Simulation summary

Within r2SCAN+rVV10, the ligand transfer F* + SiCl4 → Cl* + SiFCl3, which hands Cl to a top Zr atom (originally bonded to 5 F and 3 O; already with 1 Cl in place of as many F) on F-covered monoclinic ZrO2(-111), 18.0 F atoms/nm² (1.33 nm² supercell) (remark: the starting surface has a lower form; the surface is metastable, as it has a lower form) is found to have a Cl-Zr distance at the transition state (a bond that the reaction forms) of 2.76 Å, a Si-F distance at the transition state (a bond that the reaction forms) of 1.86 Å, a Si-Cl distance at the transition state (a bond that the reaction breaks) of 2.23 Å, a F-Zr distance at the transition state (a bond that the reaction breaks) of 2.07 Å and a lower bound on the transition state's imaginary frequency of 29 cm-1.